{"compound": "CdS2Se2Zn3", "space_group": "P3m1", "method": "Stillinger-Weber (force field)", "G_VRH [GPa]": 31.73, "polycrystalline Young's modulus (Hill) [GPa]": 83.28, "C11 [GPa]": 118.4, "C12 [GPa]": 53.41, "C13 [GPa]": 49.43, "C33 [GPa]": 123.6}
{"compound": "Mo2CrN3", "space_group": "Cmc21", "system": "-1.2% biaxial strain in the (001) plane", "method": "PET-OMat-S (machine-learned potential)", "average volume per atom [Å^3/atom]": 9.4}
{"compound": "Co2FePd", "space_group": "P4/mmm", "method": "DFT-PBEsol", "average volume per atom [Å^3/atom]": 11.8}
{"compound": "AlBN2", "space_group": "P-6m2", "method": "DFT-HSE06", "calculated bandgap energy [eV]": 3.64}
{"compound": "GaGe2SbTe5", "space_group": "P3m1", "system": "(0001) biaxial strain, ε = -0.8%", "method": "DFT (LDA)", "density of states N(E) averaged over approximately E_F ± 0.2 eV [states/eV per atom]": 0.313, "elastic strain energy [meV/atom]": 0.922, "mean biaxial stress (tension positive) [GPa]": -0.631}
{"compound": "FeO", "space_group": "Fm-3m", "system": "+1% biaxial strain in the (001) plane, other dimensions held", "method": "SevenNet-0 (machine-learned potential)", "elastic strain energy [meV/atom]": 0.888, "mean biaxial stress (tension positive) [GPa]": 1.341}
{"compound": "CsLiTe2", "space_group": "P6_3/mmc", "system": "under an applied pressure of 1.5 GPa", "method": "DFT-HSE06", "calculated bandgap energy [eV]": 0.38}
{"compound": "PdS2", "space_group": "Pbca", "system": "-2.4% biaxial strain in the (001) plane", "method": "PBE+D3(BJ)", "remark": "doubtful: the gap is so narrow that the bands may be crossed or inverted", "calculated minimum direct energy gap [eV]": 0.883}